DFT results

## HfSTe (P3m1), two-dimensional crystal, thickness 1 layer
r2SCAN+rVV10+SOC results
DOS within ~0.2 eV of E_F: 0.148 states/eV per atom

## C2MoTa (P-6m2), (11-20) slab, thickness t = 4.4 Å
PBEsol results
DOS within ~0.2 eV of E_F: 0.665 states/eV per atom

## FeB-type hafnium monosilicide, (0 0 1) slab, thickness t = 15.6 Å
PW91 results
DOS within ~0.2 eV of E_F: 0.552 states/eV per atom

## MnP-type palladium monogermanide (Pnma), (0 0 1) slab, thickness t = 12.7 Å
r²SCAN results
DOS within ~0.2 eV of E_F: 0.418 states/eV per atom